Simulation summary

With DFT (r2SCAN), we obtain for vanadium (V, which isn't a vacancy) on Si's site in 3C-SiC [F-43m] (net spin 0 μB at charge +1 and 1 μB at charge 0) a mass-weighted lattice relaxation ΔQ between the +1 and 0 charge states of 0.55 amu^½ Å and a max. atomic displacement, +1/0 of 0.05 Å.